We ran TASK on H at an interstitial site near the interface between the WS2 monolayer and its amorphous HfO2 overlayer (0.4 Å inside 1L WS2 from interface #1, 1 O neighbours at charge +1, 1 Hf neighbours at charge -1) (remark: one site in one model; a metastable level in HSE06; its depth differs with its charge; the same calculation in HSE06 missed its lab check) and found that its Et − EV (0/-1, ML WS2) is 0.60 eV.